Calculated properties

* SrMgIn₆ intermetallic in P4/mmm, no. 123: r2SCAN formation energy -0.2 eV/atom
* ThCd₃ intermetallic in P6₃/mmc, no. 194: r2SCAN formation energy -0.2 eV/atom
* rubidium lanthanum silver telluride RbLa₂AgTe₄ in Cmcm, no. 63: r²SCAN+rVV10 formation energy -1.5 eV/atom
* Sr2Pd4InBi3 in P-4m2: r²SCAN+rVV10 formation energy -0.6 eV/atom
* AuCuSSe₃ in P2₁/m, no. 11: r2SCAN formation energy -0.1 eV/atom
* Y2NiIrZn in Imm2: r2SCAN formation energy -0.7 eV/atom
* C₁₂H₁₅ClN₂OS in P1̄, no. 2: r²SCAN+rVV10 formation energy -0.1 eV/atom
* lithium thallium neptunium telluride LiTl₃Np₂Te₆ in C2/m, no. 12: r²SCAN+rVV10 formation energy -0.8 eV/atom
* molybdenum cobalt boride MoCoB in Pnma, no. 62: r2SCAN formation energy -0.4 eV/atom
* sodium titanium bismuth oxide Na₂Ti₂Bi₂O in I4/mmm, no. 139: r2SCAN formation energy -1.1 eV/atom
* lithium thallium copper sulfide LiTl₂CuS₂ in Ibam, no. 72: r²SCAN+rVV10 formation energy -0.6 eV/atom
* Pt4GeSi3 in Pm: r2SCAN formation energy -0.6 eV/atom
* La₄NiBi₂ intermetallic in I4/mmm, no. 139: r²SCAN+rVV10 formation energy -0.8 eV/atom
* SnSb3 in R-3m: r²SCAN+rVV10 formation energy 0.0 eV/atom
* La₆SnBi₅ intermetallic in C2/m, no. 12: r²SCAN+rVV10 formation energy -1.2 eV/atom
* Y₃PdSn₂ intermetallic in Pnma, no. 62: r2SCAN formation energy -0.9 eV/atom
* Mn₂O₅P in C2/c, no. 15: r²SCAN+U formation energy -2.3 eV/atom
* TiPdAu₆ intermetallic in C2/m, no. 12: r2SCAN formation energy -0.2 eV/atom
* NbAgZn₆ intermetallic in P4/mmm, no. 123: r2SCAN formation energy -0.1 eV/atom
* calcium aluminum silicide CaAlSi in I4₁md, no. 109: r2SCAN formation energy -0.4 eV/atom
* K₃PuO₄(OH)₂·2H₂O in P2₁/c, no. 14: r²SCAN+U formation energy -1.7 eV/atom
* lithium scandium bromide LiSc₃Br₈ in R3̄m, no. 166: r²SCAN+rVV10 formation energy -1.8 eV/atom
* RbK2VBr6 in R3: r²SCAN+U+rVV10 formation energy -1.6 eV/atom
* CrPdPt₂ intermetallic in P4/mmm, no. 123: r2SCAN formation energy -0.3 eV/atom